Computed values

Ru thermal ALD on Ru(0001) with RuH2(PF3)4 as the precursor and CH3CH(CH3)OH as the co-reactant, doses: 10 Pa for 2 s then 100 Pa for 10 s, with 5 s purges by a mean-field microkinetic model on optB88-vdW//rev-vdW-DF2 (worse than guessing on published processes) (remark: this model missed its lab check; unlimited, CVD-like growth from an endless supply of gas; not yet steady) → net Ru growth per cycle (300 °C) 0.52 atoms/nm²
intermediate 2 of the aqueous SiF3-OSi(OH)3 + HF reaction (Si-O bond breaking, cluster model of SiO2), 2 further explicit waters, etchant at 1 mol/L, associative path; at this point: adduct by ωB97M-V/SMD//B3LYP-D4 → Si-O Wiberg bond order (bond to the leaving group) 0.38, intrinsic atomic orbital charge on the central Si 2.01 e, intrinsic atomic orbital charge on the leaving O -0.86 e
IrAl3 [P63/mmc], Na3As-type structure, in tension along [10-10], other stresses relaxed by r2SCAN (remark: this method missed its lab check) → ideal tensile strength (first peak of the true stress) 12.4 GPa, ratio of the ideal strength to the Young's modulus 0.095
H-terminated Si(001)-(2×1) stepped surface whose SB step edges are rebonded, reaction H* + H* → H2(g) (recombinative desorption) at the two atoms of the upper terrace's last dimer (Si-H and Ge-H), 4.73 nm² cell by transition-state theory on rev-vdW-DF2//r2SCAN+rVV10 (remark: r2SCAN+rVV10 missed its lab check on barriers) → log10 of the rate constant of crossing the barrier in s⁻¹ (400 °C) -0.9, log10 of the rate constant of crossing the barrier in s⁻¹ (600 °C) 2.5, log10 of the rate constant of crossing the barrier in s⁻¹ (800 °C) 4.5, log10 of the rate constant of crossing the barrier in s⁻¹ (1000 °C) 6.0
C_Si near the interface of SiO2 on polar 4H-SiC faces, structure model 3, 0.8 Å into the 4H-SiC from interface 1, the Si face, (0001), of 4H-SiC against SiO2, at a site bonded to 3 C + 1 O by HSE06 (remark: one site in one model; a metastable level; its rebonding leaves an atom further out short of a bond; this method missed its lab check) → transition level above valence band of 4H-SiC (+2/+1) 0.31 eV, transition level below conduction band of 4H-SiC (+2/+1) 2.82 eV, transition level above valence band of amorphous SiO2 (+2/+1) 2.83 eV, transition level below conduction band of amorphous SiO2 (+2/+1) 4.64 eV
GaAs (gallium(III) arsenide), tantalum interstitial defect (Ta_i), in its lowest form at each charge by r2SCAN → transition level above valence band (+2/+1) 0.65 eV, pressure coefficient of the transition level's height above the valence band (+2/+1) -17 meV/GPa, pressure coefficient of the transition level's depth below the conduction band (+2/+1) 128 meV/GPa
a-SiO2 with OH (reconstructed), one impact of a neutral 25 eV Ar atom, incident along the normal, on a line that passes 1.06 Å from O 2.2 Å below the top and 1.50 Å from Si 2.4 Å below the top, slab at 0 K by r2SCAN molecular dynamics (remark: not checked against measurements; the total energy wasn't well conserved; one trajectory, not a mean; a learned potential made the glass) → kinetic energy of the reflected Ar 2.89 eV, share of its energy that the reflected Ar keeps 11.6 %
In vacancy with added H near the amorphous HfO2/amorphous In2O3 interface, 0.8 Å into the amorphous In2O3 from interface 1 by r2SCAN (remark: one site in one model; the glass itself may hold the carrier; involves a charge at which the stack's own anions bond to each other; the same calculation in HSE06 missed its lab check) → transition level above valence band of amorphous In2O3 (+2/-1) 0.45 eV, transition level above valence band of amorphous In2O3 (+2/-2) 0.47 eV
cubic W (tungsten) [Pm-3n, no. 223], A15 structure, in tension along [100], other stresses relaxed by r2SCAN (remark: past the first instability in r2SCAN) → true tensile stress (at 15% tensile strain) 42.7 GPa, true tensile stress (at 17.5% tensile strain) 45.0 GPa, true tensile stress (at 20% tensile strain) 46.6 GPa, true tensile stress (at 22.5% tensile strain) 47.7 GPa, true tensile stress (at 25% tensile strain) 48.4 GPa, true tensile stress (at 27.5% tensile strain) 48.8 GPa
a free-standing (100) film of 8 cation layers cut from tetragonal (P42/nmc) ZrO2, indexed on a 3.6 × 3.6 × 5.2 Å cell, with 3 × (O added as a peroxide) on each face per 37 Å² cell by r2SCAN on r2SCAN+rVV10 geometries (remark: not checked against measurements; it may have no barrier to the lower form; only metastable) → magnitude of the difference between its faces' vacuum levels 0.40 eV
8-layer stack of H-MoTe2 in AbA BcB CaC AbA BcB CaC AbA BcB stacking, sites lettered from the bottom, anions in capitals by rev-vdW-DF2 (remark: not checked against measurements; sensitive to the choice of valence shells) → interlayer binding energy (per interface) 22.88 meV/Å²
(CH3)2NNH2* → N(CH3)2* + NH2* on (CH3)3CN-precovered Mo(110) (2.9 (CH3)3CN/nm²), 1.75 nm² cell by r2SCAN+rVV10//rev-vdW-DF2 (remark: the same calculation in rev-vdW-DF2 missed its lab check on clean surfaces' barriers) → activation barrier from the adsorbed reactant 0.40 eV
HfCp2(NH) adsorbed on Hf/N-terminated HfN(100) by rev-vdW-DF2 (remark: this method missed its lab check; an adsorbate's ring lies on the surface, and has nearly left its metal) → formation energy (against Hf(s), CH4(g), NH3(g) and H2(g)) 7.26 eV
polar tetragonal (P4mm) PbZr0.5Ti0.5O3(001) slab between the (001) faces of two short-circuited silver electrodes, 16 cation planes thick, ending in (Zr,Ti)O2 below and PbO above, ordered alloy, fcc Ag strained to fit the film, single domain, polarized toward the top interface by RPBE on r2SCAN+rVV10 geometries (remark: not checked against measurements; sensitive to the k-mesh) → out-of-plane electric field in the film (negative if it opposes the polarization) -2.2 MV/cm
amorphous phase of In-Ga-Zn-O with 1:2:1 cation stoichiometry, O atom (neighbours Zn at 1.94 Å (which has 4 O), Ga at 1.98 Å (5 O), Zn at 2.08 Å (4 O), Ga at 2.15 Å (5 O); 2.52 Å from the defect) at an O vacancy (charge +2; the missing O was bonded to 1 In and 2 Zn; nearest metals Zn at 2.0 Å, In at 2.0 Å, Zn at 2.1 Å, Ga at 3.5 Å and In at 3.7 Å) by r2SCAN with half a core hole (remark: such values missed their lab check; a learned potential made the glass; includes a lasting rearrangement of the glass) → shift of the onset of the O K-edge absorption (relative to the same atom without the defect) -0.47 eV, shift of the centroid of the O K-edge absorption (relative to the same atom without the defect) -0.19 eV
AlN (aluminum nitride), silicon-vacancy pair (SiAl–VN), net spin 1 μB at charge -1 and 0 μB at charge -2, in a metastable form at charge -2 by r2SCAN (remark: one charge is never the lowest (negative U); a lower electronic state was found; such barriers missed their lab check, and real ones can be far lower) → classical capture barrier from the configuration-coordinate curves (electron capture at charge -1) 0.14 eV, Marcus capture barrier (electron capture at charge -1) 0.14 eV
adsorbate-free Si(111)-2×2 surface with adatoms, band of the Si-B stretch of BH2 bonded to Si (one mode per cell) at the reacting site after the step BH3(g) → BH2* + H* (at an adatom and the nearest rest atom (bare Si and bare Si)), 1.5 nm² cell by rev-vdW-DF2 (remark: the product may have lower forms) → mean length of the stretching bonds 1.981 Å
a-InGaZnO4 with 6.9 surface OH sites per nm², band of the Si-H stretch of SiH3 bonded to O (the 3rd highest in wavenumber of 3 such; one mode per cell) at the reacting site before the step O-SiH3* + H2O → O-SiH2(OH)* + H2 (earlier: SiH3(NiPr2) binds at O-H and loses NiPr2 as HNiPr2), 1.2 nm² cell by PBEsol (remark: not checked against measurements; one small patch, and a learned potential made the glass; rough, from few k-points) → infrared intensity (per cell, summed over both in-plane directions) 460 km/mol
nitrogen dangling bond with three Ga neighbours plus an added F atom, near the interface of an Al2O3 on GaN(0001) stack, 1.2 Å into the GaN from interface 2, the N face, (000-1), of GaN against Al2O3 by HSE06 (remark: one site in one model; the site was built around H, so may be tight; a lower structure may be missing; the passivant doesn't stay bonded at the defect; the defect moves or rebonds away from this site; its depth differs with its charge; not checked against measurements) → binding energy (positive if bound) relative to a free F atom (charge -1 before and after) 3.01 eV, binding energy (positive if bound) relative to a free F atom (Fermi level at mid-gap of GaN) 3.01 eV, binding energy (positive if bound) relative to a free F atom (Fermi level at the CBM of GaN) 4.54 eV
hydroxylated hexagonal La2O3(0001), with 10.0 OH per nm², Cl atom (in Cl4Ta; bonded to Ta; one of 4 alike) of the adsorbed product of the step O-H* + TaCl5 → O-TaCl4* + HCl, coverage 0.83 per nm² by PBEsol ΔSCF on r2SCAN+rVV10 geometries (remark: its lab check passed, but had no case like this; one of several forms of this termination; the surface is metastable, as it has a lower form; the product may have lower forms; a little less sure, as it converged slowly) → core-level Cl 2p3/2 binding energy (from the vacuum level of the adsorbate-free surface, calibrated to one measured line) 203.67 eV
cubic AlZr3 [Pm-3m, no. 221], oxygen-vacancy pair (O_i–V_Al) by PBEsol + defect scattering theory (remark: not checked against measurements) → residual resistivity in the dilute limit 11.8 μΩ cm per at.%
bare, unpassivated (0001) surface of the α polymorph of Al2O3, Si atom (in Cl3Si; bonded to 3 Cl) of the adsorbed product of the step SiCl3* → SiCl2* + Cl* (earlier: Si2Cl6 dissociates at its bond to SiCl3; SiCl3 = trichlorosilyl), coverage 0.73 per nm² by HSE06 ΔSCF on r2SCAN+rVV10 geometries (remark: not checked against measurements; the product may have lower forms) → core-level Si 2p3/2 binding-energy shift (relative to Si bonded to 3 Cl and Si in gaseous Si2Cl6) -1.94 eV
hydroxyl-covered wurtzite-type ZnO(0001) bearing 5.6 bridge-bonded OH groups per square nanometer, surface Zn atom (bonded to 3 O, and to O of the adsorbate; 1.2 Å below the adsorbate-free surface's top heavy atom) beside reacted H2O2 (split into HO2 (on Zn) and H (on O)), coverage 0.92 per nm² by r2SCAN ΔSCF on r2SCAN+rVV10 geometries (remark: the slab has an unscreened polarization field; the slab's own field lowers the top's lines by roughly 0.2 eV against the substrate's; its calibration, in a metal, may not carry over; other products may be lower) → core-level Zn 2p3/2 binding energy (from the vacuum level of the adsorbate-free surface, calibrated to one measured line) 1024.18 eV
the aqueous oxidation of the Si-Ge bond of Si(GeH3)(OH)F-GeH3 (a cluster model of SiGe) by H2O2, 3 further explicit waters, etchant at 1 mol/L, multistep oxidation by ωB97M-V/SMD//B3LYP-D4 (remark: this method missed its lab check) → electronic energy of the reactant complex relative to the separated reactants -35.2 kJ/mol, electronic energy of the first transition state relative to the separated reactants (Si-O forms and H transfer) -10.4 kJ/mol, electronic energy of the intermediate relative to the separated reactants (adduct) -13.6 kJ/mol, electronic energy of the second transition state relative to the separated reactants (Ge-O forms, Si-Ge breaks, O-O breaks and H transfer) 27.6 kJ/mol, electronic energy of the product complex relative to the separated reactants -519.5 kJ/mol
MgO (magnesia), magnesium-site vanadium, in its lowest form at each charge by r2SCAN (remark: the supercell may bias an open shell's anisotropy; not checked against measurements) → slope of the formation energy with tensile biaxial strain in the (001) plane (charge 0) -26 meV/%, slope of the formation energy with tensile strain under uniaxial stress along [110] (charge 0) -12 meV/%
Ir(acac)(CO)2* → Ir(acac)(CO)* + CO* on Ir(211) with 2.2 B per nm² preadsorbed, 1.82 nm² cell, acac: acetylacetonate by harmonic transition-state theory on optB88-vdW//rev-vdW-DF2 (remark: the same calculation in rev-vdW-DF2 missed its lab check on clean surfaces' barriers; may be too fast, as any rise to the separated fragments isn't counted) → log10 of the forward rate constant in s⁻¹ (200 °C) 10.6, log10 of the forward rate constant in s⁻¹ (300 °C) 11.0, log10 of the forward rate constant in s⁻¹ (400 °C) 11.2, log10 of the reaction probability per collision from the gas (300 °C) 0.0
bare θ-TaN(0001), ending in Ta, ordered monolayer of the phosphonic acid C10H6F17O3P (R-PO(OH)2 → RPO3H* + ½ H2, R = 1H,1H,2H,2H-perfluorodecyl), 3.84 molecules per nm², 2 per cell by r2SCAN+rVV10 on rev-vdW-DF2 geometries (remark: not checked against measurements) → work function of the uncoated surface 5.24 eV
substrate-free GeO2 film (tetragonal rutile, P42/mnm) with (100) orientation and 6 layers of cations, 2×2 cell, with 5 H2O taken up on each face per 51 Å² cell by LDA on r2SCAN+rVV10 geometries (remark: the same calculation in r2SCAN+rVV10 missed its lab check) → surface energy (mean of both faces, relative to the crystal and free H2O at 0 K) -0.96 J/m², energy change from the bare film (per H2O taken up, negative if favorable) -1.476 eV
CuAu-I ordered InGaAs2 [P-4m2], Ir on Ga's site, an ordered alloy, in its lowest form at each charge by HSE06 (remark: not checked against measurements) → change in formation energy at a hydrostatic volume change of -1.5% (charge +2, Fermi level at the valence band top) 2 meV, change in formation energy at a hydrostatic volume change of +1.5% (charge +2, Fermi level at the valence band top) -4 meV, change in formation energy at -2% biaxial strain in the (001) plane (charge +2, Fermi level at the valence band top) 125 meV, change in formation energy at +2% biaxial strain in the (001) plane (charge +2, Fermi level at the valence band top) -57 meV, change in formation energy at -1% strain under uniaxial stress along [100] of the tetragonal cell in the most favourable orientation (charge +2, Fermi level at the valence band top) 107 meV, change in formation energy at +1% strain under uniaxial stress along [100] of the tetragonal cell in the most favourable orientation (charge +2, Fermi level at the valence band top) 39 meV
wurtzite CdS (P63mc) with In on 6.25% of the Cd sites (1.2×10²¹ cm⁻³), periodic array of neutral dopants, at the undoped r2SCAN+rVV10 lattice by r2SCAN (remark: not checked against measurements) → change from spin-orbit coupling in the Fermi level's depth in the band (undoped host with as many electrons in rigid bands) -0.002 eV
protolytic elimination of HCl from MoCl5 + CH3CH2OH to form Mo(CH3CH2O)Cl4 in the gas phase by ωB97X-D3(BJ) → reaction entropy at 298 K and 1 bar -20.9 J/(mol K), zero-point contribution to the reaction enthalpy -10.0 kJ/mol
gaseous Cr(CO)5(CNMe), name: pentacarbonyl(methyl isocyanide)chromium by binary-encounter-Bethe (BEB) theory on G0W0 levels//ωB97X-D3(BJ) (remark: not checked against measurements) → peak total electron-impact ionization cross section 26.5 Å², electron energy at the peak of the ionization cross section 89 eV